{"formula": "W(110) (clean surface)", "case": "(cyclopentadienyl)tris(dimethylamido)hafnium adsorbed on a full inhibitor layer of butyltrihydroxysilane (bound by Si(nBu)(OH)3 → SiC4H11O3* + ½ H2; 5.4 per nm²), less one molecule per cell,, in-plane cell area 1.48 nm²", "xc": "r²SCAN+rVV10", "remark": "not checked against measurements; the reference layer relaxed to a lower form", "molecular adsorption energy (negative if bound) [eV]": -0.75}
{"formula": "wurtzite CoO(0001) with 5.7 bridging OH per nm² (a model of cobalt's native oxide), carrying the product of O-H* + Mo(NtBu)2(NMe2)2 → O-Mo(NtBu)2(NMe2)* + HNMe2", "case": "reaction Mo(NtBu)2(NMe2)* + H2 → MoH(NtBu)2* + HNMe2, 1.40 nm² slab cell, gas phase at 10 Pa", "xc": "transition-state theory on HSE06-D3(BJ)//r²SCAN+rVV10", "remark": "not checked against measurements; the reference surface relaxed to a lower form; with estimated vibrations", "log10 of the net rate per site in s⁻¹ at 150 °C, ignoring competing reactions": -10.5, "log10 of the net rate per site in s⁻¹ at 250 °C, ignoring competing reactions": -8.0, "log10 of the net rate per site in s⁻¹ at 350 °C, ignoring competing reactions": -6.2, "log10 of the net rate per site in s⁻¹ at 450 °C, ignoring competing reactions": -5.0}
{"formula": "aminated m-HfO2(001) with 3.8 bridging NH2/nm² and 3.8 bridging OH/nm²", "case": "reaction HfCl4 → HfCl3* + Cl*, in-plane cell area 1.06 nm²", "xc": "HSE06-D3(BJ)//r²SCAN+rVV10", "remark": "not checked against measurements; the slab has a lower form", "ΔE_rxn (separated reactants → adsorbed products) [eV]": -2.03}
{"formula": "bare C54 TiSi2(001) surface", "case": "tetrakis(dimethylamido)hafnium adsorbed on a full inhibitor layer of ethanol (bound by EtOH → C2H5O* + H*; 5.1 per nm²), less one molecule per cell,, in-plane cell area 1.57 nm²", "xc": "transition-state theory on r²SCAN+rVV10", "remark": "not checked against measurements; the slab has a lower form; with estimated vibrations", "activation energy for molecular desorption from the Arrhenius equation at 250 °C [eV]": 0.72, "log10 of the pre-exponential for desorption of the adsorbed molecule without reaction, in s⁻¹, at 250 °C": 19.1, "decadic logarithm of the molecular desorption rate constant in s⁻¹ at 150 °C": 10.5, "decadic logarithm of the molecular desorption rate constant in s⁻¹ at 250 °C": 12.2}
{"formula": "Cu(111) (clean surface)", "case": "Co(CO)3(NO) adsorbed on a full inhibitor layer of butanethiol (bound by BuSH → C4H9S* + ½ H2; 6.1 per nm²), 1.48 nm² slab cell, gas phase at 10 Pa", "xc": "transition-state theory on rev-vdW-DF2//r²SCAN+rVV10", "remark": "not checked against measurements; with estimated vibrations", "base-10 logarithm of the equilibrium fractional coverage of the intact adsorbate at 250 °C, without reactions": -10.8}
{"formula": "amorphous Al2O3 with 7.2 F per nm²", "case": "reaction Hf(OtBu)4 → Hf(OtBu)3* + OtBu* (Hf(OtBu)4 = tetrakis(tert-butoxo)hafnium), 2.22 nm² cell, gas at 10 Pa", "xc": "transition-state theory on optB88-vdW//r²SCAN+rVV10", "remark": "r2SCAN+rVV10 missed its lab check on sticking probabilities; a higher saddle may lie on the way; an unconfirmed saddle; includes a rearrangement of the surface; one patch of a glass that a learned potential made; the slab has a lower form; with estimated vibrations", "Arrhenius activation energy for reaction from the adsorbed state (250 °C) [eV]": 0.24, "log10 of the forward rate constant from the adsorbed state (s⁻¹) at 250 °C": 12.4}
{"formula": "Rh(111) (clean surface)", "case": "reaction MoCl5 → MoCl4* + Cl* at a full inhibitor layer of (dimethylamino)trimethylsilane (bound by SiMe3(NMe2) → SiC5H14N* + ½ H2; 2.0 per nm²), 0.99 nm² slab cell, gas phase at 10 Pa", "xc": "transition-state theory on r²SCAN+rVV10", "remark": "not checked against measurements; an unconfirmed saddle; r2SCAN+rVV10's magnetism here may be an artefact; the inhibitors move aside, over an unknown barrier; the product can fall back, so it assumes a further step that takes 1 s; with estimated vibrations", "log10 of the net rate per site in s⁻¹ at 250 °C, ignoring competing reactions": -2.9, "log10 of the net rate per site in s⁻¹ at 400 °C, ignoring competing reactions": -2.2, "log10 of the net rate per site in s⁻¹ at 550 °C, ignoring competing reactions": -1.7}
{"formula": "NH2- and H-passivated Si(100)-(2×1) with one of each on every dimer and the NH2 groups lined up on a single side of the row", "case": "reaction Si-H* + Ru(EtCp)2 → Si-Ru(EtCp)* + EtCpH (Ru(EtCp)2 = bis(ethylcyclopentadienyl)ruthenium) at a full inhibitor layer of butanethiol (bound by BuSH + NH2* → C4H9S* + NH3; 3.4 per nm²), less one molecule per cell,, 1.18 nm² slab cell, gas phase at 10 Pa", "xc": "transition-state theory on HSE06-D3(BJ)//r²SCAN+rVV10", "remark": "not checked against measurements; a spectator ligand has slipped on or left its metal; an unconfirmed saddle; crowded by its periodic images; its electronic state is in doubt; the separated products may be too high; with estimated vibrations", "log10 of the net rate per site in s⁻¹ at 150 °C, ignoring competing reactions": -21.1, "log10 of the net rate per site in s⁻¹ at 250 °C, ignoring competing reactions": -17.7, "log10 of the net rate per site in s⁻¹ at 350 °C, ignoring competing reactions": -15.3}